First-principles data

a La<sub>4</sub>Ge<sub>3</sub>S<sub>12</sub>(11-20) slab (space group R3c) (outermost layer S (out of LaS<sub>2</sub>), subsurface LaS (out of LaS<sub>2</sub>) and GeS, from the bulk band edges) was studied in r2SCAN meta-GGA, where its electron affinity (EA) equals 4.1 eV.
Within r²SCAN+rVV10 with HSE06 band edges, In on Cd's site in CdZn3Te4 (space group P-43m) (remark: further charges may be stable) is found to have a transition level ε(+/-) measured from the VBM of 1.94 eV and a transition level ε(+/-) measured down from the CBM of 0.10 eV.
a Zr<sub>4</sub>CO(10-1) slab (space group P2/m) (outermost layer Zr, subsurface C) was studied in r2SCAN meta-GGA, where its workfunction equals 3.2 eV.
A random mixed crystal of Be<sub>0.933</sub>V<sub>0.067</sub>Te (space group F-43m) was studied in r2SCAN meta-GGA, where its mean absolute spin magnetic moment within V atomic spheres equals 2.46 μB.